DFT results

A two-dimensional (2D) nanosheet of copper(II) telluride was studied in PBE, where its work function equals 4.45 eV.